DFT results

Cs2Pa3UO12 (space group R-3m, No. 166) by r2SCAN meta-GGA → average QTAIM charge of Cs 0.93 e, average QTAIM charge of Pa 3.00 e, average QTAIM charge of U 3.03 e, average QTAIM charge of O -1.16 e
Sr2GaSi (space group Amm2, No. 38) by r2SCAN meta-GGA → average QTAIM charge of Sr 1.31 e, average QTAIM charge of Ga -1.09 e, average QTAIM charge of Si -1.53 e
RbWCl6 (space group C2/c, No. 15) by r²SCAN+U+rVV10 → average QTAIM charge of Rb 0.89 e, average QTAIM charge of W 2.38 e, average QTAIM charge of Cl -0.55 e
cuspidine-type Nd4Al2O9 by r2SCAN meta-GGA → average QTAIM charge of Nd 2.23 e, average QTAIM charge of Al 2.55 e, average QTAIM charge of O -1.56 e